We ran r2SCAN on the (110) surface of AuSi (Cmcm) and found that its E_vac − EF is 4.33 eV. When a (0001)-oriented YPtAs surface (P6₃/mmc) is calculated with r²SCAN+rVV10, the E_vac − EF is 2.38 eV. When a (101̄0)-oriented ZrNbHgC surface (P3̄m1) is calculated with r2SCAN, the E_vac − EF is 3.92 eV. We ran r²SCAN+rVV10 on a (110)-oriented CoPt₃Bi₈ surface (P2/m) (spin-paired calculation) and found that its E_vac − EF is 4.56 eV. We ran PBEsol on the (10-12) surface of LaMg2P2 (P-3m1) and found that its E_vac − EF is 3.51 eV. When a (202̄1)-oriented Tb surface (P6₃/mmc) is calculated with r²SCAN+rVV10, the E_vac − EF is 3.33 eV. Experiment gives Tb (hcp, P63/mmc) a work function of 3.09 eV (photoelectric). We ran r2SCAN on a (130)-oriented SmCuIn₂ surface (Cmcm) and found that its E_vac − EF is 3.72 eV. When the (231) surface of CrAu4 (I4/m) is calculated with r2SCAN, the E_vac − EF is 4.94 eV.